Simulation summary

hydroxyl-covered hexagonal La2O3(0001) bearing 10.0 OH groups per square nanometer, F atom (in ClF, which has no bond to the surface; bonded to Cl) of reacted ClF3 (split into ClF2 (on La) and F (on La)), adsorbed at an areal density of 0.83/nm² by r2SCAN+rVV10 (remark: one of several forms of this termination; the surface is metastable, as it has a lower form; other products may be lower) -> d(F–Cl) 1.74 Å, height relative to the topmost heavy atom of the surface before adsorption 2.1 Å